Task: estimate the r2SCAN shifted to the HSE06 gap result for EuF3 (space group #164).
Answer: ordinary-ray index of refraction at a wavelength of 589 nm 1.49 and refractive index n_c at 589 nm 1.55
In experiments on EuF3 (Pnma), the refractive index is 1.59 (at 589 nm, only one index listed) and the refractive index is 1.59 (at 589 nm).